Simulation summary

Compound  Case  Theory  Remark  Result
surface reaction SiN(ads) → N(ads) + Si(ads) on Al/Co-terminated CoAl(110)  -  rev-vdW-DF2  -  N-Si bond length in the transition state (breaking bond) 2.46 angstrom; absolute value of the transition-state imaginary frequency, frozen slab 102 cm⁻¹; net adsorbate charge at the transition state from Bader analysis -1.54 e; change in forward activation energy on including zero-point energy -0.03 eV
SiHN(CH3)2* → N(CH3)2* + SiH* on Si-terminated Mo5Si3(110)  -  rev-vdW-DF2  -  N-Si bond length in the transition state (breaking bond) 2.54 angstrom; absolute value of the transition-state imaginary frequency, frozen slab 172 cm⁻¹; net adsorbate charge at the transition state from Bader analysis -0.59 e; change in forward activation energy on including zero-point energy -0.05 eV
SiF3N(CH3)2 dissociation into N(CH3)2 and SiF3 on the Si-terminated (011) surface of IrSi (lattice axes b < a < c)  -  rev-vdW-DF2  -  N-Si bond length in the transition state (breaking bond) 1.88 angstrom; absolute value of the transition-state imaginary frequency, frozen slab 66 cm⁻¹; net adsorbate charge at the transition state from Bader analysis -0.29 e; change in forward activation energy on including zero-point energy -0.01 eV
SiN(C(CH3)(NCH3))(CH3)* → Me-amd* + Si* on Rh(111)  Me-amd: N,N'-dimethylacetamidinate  rev-vdW-DF2  -  N-Si bond length in the transition state (breaking bond) 2.43 angstrom; absolute value of the transition-state imaginary frequency, frozen slab 146 cm⁻¹; net adsorbate charge at the transition state from Bader analysis 0.53 e; change in forward activation energy on including zero-point energy -0.04 eV
cleavage of SiClN(CH3)2* into N(CH3)2* and SiCl* on MnP-type RhSi(011) terminated by Si (axis convention b < a < c)  -  rev-vdW-DF2  -  N-Si bond length in the transition state (breaking bond) 2.64 angstrom; absolute value of the transition-state imaginary frequency, frozen slab 132 cm⁻¹; net adsorbate charge at the transition state from Bader analysis -0.14 e; change in forward activation energy on including zero-point energy -0.05 eV
the reaction SiH2N(CH3)2* → N(CH3)2* + SiH2* on Si-terminated NbSi2(10-12)  -  rev-vdW-DF2  the barrier may be too low, as DFT didn't follow the whole path  N-Si bond length in the transition state (breaking bond) 2.92 angstrom; absolute value of the transition-state imaginary frequency, frozen slab 35 cm⁻¹; net adsorbate charge at the transition state from Bader analysis -0.93 e; change in forward activation energy on including zero-point energy -0.08 eV
SiH3N(CH3)2(ads) → N(CH3)2(ads) + SiH3(ads) on TiSi(210) (Si termination, cell axes b < c < a)  -  rev-vdW-DF2  -  N-Si bond length in the transition state (breaking bond) 2.41 angstrom; absolute value of the transition-state imaginary frequency, frozen slab 232 cm⁻¹; net adsorbate charge at the transition state from Bader analysis -0.81 e; change in forward activation energy on including zero-point energy -0.07 eV
SiFN(CH3)2* dissociation into N(CH3)2* and SiF* on the Ni/Si-terminated NiSi(111) surface  -  rev-vdW-DF2  -  N-Si bond length in the transition state (breaking bond) 2.52 angstrom; absolute value of the transition-state imaginary frequency, frozen slab 127 cm⁻¹; net adsorbate charge at the transition state from Bader analysis -0.56 e; change in forward activation energy on including zero-point energy -0.04 eV
SiF3N(CH3)2* → N(CH3)2* + SiF3* on Si-terminated NiSi2(111)  -  rev-vdW-DF2  -  N-Si bond length in the transition state (breaking bond) 1.94 angstrom; absolute value of the transition-state imaginary frequency, frozen slab 72 cm⁻¹; net adsorbate charge at the transition state from Bader analysis -0.43 e; change in forward activation energy on including zero-point energy 0.01 eV
elementary step SiClN(CH3)2* → N(CH3)2* + SiCl* over the Si termination of C49-TiSi2(021) indexed with a < c < b  -  rev-vdW-DF2  -  N-Si bond length in the transition state (breaking bond) 2.42 angstrom; absolute value of the transition-state imaginary frequency, frozen slab 128 cm⁻¹; net adsorbate charge at the transition state from Bader analysis -0.84 e; change in forward activation energy on including zero-point energy -0.05 eV
SiF2N(CH3)2* → N(CH3)2* + SiF2* on Si-terminated TaSi2(10-12)  -  rev-vdW-DF2  -  N-Si bond length in the transition state (breaking bond) 3.09 angstrom; absolute value of the transition-state imaginary frequency, frozen slab 50 cm⁻¹; net adsorbate charge at the transition state from Bader analysis -0.86 e; change in forward activation energy on including zero-point energy -0.06 eV
decomposition of adsorbed SiH2N(C(CH3)(NCH3))(CH3) to adsorbed N,N'-dimethylacetamidinate and adsorbed SiH2 over Ru(0001)  Me-amd: N,N'-dimethylacetamidinate  rev-vdW-DF2  -  N-Si bond length in the transition state (breaking bond) 2.41 angstrom; absolute value of the transition-state imaginary frequency, frozen slab 127 cm⁻¹; net adsorbate charge at the transition state from Bader analysis 0.03 e; change in forward activation energy on including zero-point energy -0.04 eV
reaction of adsorbed SiN(CH3)2 with adsorbed H to give adsorbed HN(CH3)2 and adsorbed Si on the Si-terminated (110) surface of Mo3Si  -  rev-vdW-DF2  -  N-Si bond length in the transition state (breaking bond) 3.33 angstrom; transition-state N–H distance for the bond being formed 1.58 angstrom; absolute value of the transition-state imaginary frequency, frozen slab 1209 cm⁻¹; net adsorbate charge at the transition state from Bader analysis -0.74 e; change in forward activation energy on including zero-point energy -0.12 eV
SiF2N(CH3)2* dissociation to N(CH3)2* + SiF2* on Si-terminated MoSi2(112) (tetragonal phase)  -  rev-vdW-DF2  -  N-Si bond length in the transition state (breaking bond) 2.54 angstrom; absolute value of the transition-state imaginary frequency, frozen slab 80 cm⁻¹; net adsorbate charge at the transition state from Bader analysis -0.67 e; change in forward activation energy on including zero-point energy -0.04 eV
surface reaction SiN(ads) → N(ads) + Si(ads) on Al/Ir-terminated IrAl(110)  -  rev-vdW-DF2  -  N-Si bond length in the transition state (breaking bond) 2.69 angstrom; absolute value of the transition-state imaginary frequency, frozen slab 49 cm⁻¹; net adsorbate charge at the transition state from Bader analysis -0.94 e; change in forward activation energy on including zero-point energy -0.03 eV
the reaction SiI2N(C(CH3)(NCH(CH3)2))(CH(CH3)2)* → iPr-amd* + SiI2* on Ni-terminated δ-Ni2Si(100) (axes b < a < c)  iPr-amd: N,N'-diisopropylacetamidinate  rev-vdW-DF2  -  N-Si bond length in the transition state (breaking bond) 2.44 angstrom; absolute value of the transition-state imaginary frequency, frozen slab 91 cm⁻¹; net adsorbate charge at the transition state from Bader analysis -0.21 e; change in forward activation energy on including zero-point energy -0.01 eV
SiH2N(CH3)2* dissociation into N(CH3)2* and SiH2* on Mo(111)  -  rev-vdW-DF2  -  N-Si bond length in the transition state (breaking bond) 2.60 angstrom; absolute value of the transition-state imaginary frequency, frozen slab 132 cm⁻¹; net adsorbate charge at the transition state from Bader analysis -0.82 e; change in forward activation energy on including zero-point energy -0.08 eV
reaction SiN(C(CH3)(NCH3))(CH3)* → Me-amd* + Si* on Ru/Si-terminated CsCl-type RuSi(110)  Me-amd: N,N'-dimethylacetamidinate  rev-vdW-DF2  the barrier may be far too high, as the path may not begin at the reactant's lowest pose  N-Si bond length in the transition state (breaking bond) 2.55 angstrom; absolute value of the transition-state imaginary frequency, frozen slab 53 cm⁻¹; net adsorbate charge at the transition state from Bader analysis -0.18 e; change in forward activation energy on including zero-point energy -0.03 eV
SiF3N(CH3)2* dissociation to N(CH3)2* + SiF3* on Si-terminated WSi2(112) (tetragonal phase)  -  rev-vdW-DF2  -  N-Si bond length in the transition state (breaking bond) 1.92 angstrom; absolute value of the transition-state imaginary frequency, frozen slab 86 cm⁻¹; net adsorbate charge at the transition state from Bader analysis -0.37 e; change in forward activation energy on including zero-point energy -0.01 eV
fragmentation of surface-bound SiClN(CH3)2 into N(CH3)2 and SiCl adsorbates on ZrSi2(021) (Si as the terminating layer, unit cell edges c < a < b)  -  rev-vdW-DF2  -  N-Si bond length in the transition state (breaking bond) 2.61 angstrom; absolute value of the transition-state imaginary frequency, frozen slab 189 cm⁻¹; net adsorbate charge at the transition state from Bader analysis -0.76 e; change in forward activation energy on including zero-point energy -0.05 eV
SiF3N(CH3)2 dissociation into N(CH3)2 and SiF3 on the Si-terminated (011) surface of PtSi (lattice axes b < a < c)  -  rev-vdW-DF2  -  N-Si bond length in the transition state (breaking bond) 1.91 angstrom; absolute value of the transition-state imaginary frequency, frozen slab 89 cm⁻¹; net adsorbate charge at the transition state from Bader analysis -0.29 e; change in forward activation energy on including zero-point energy -0.02 eV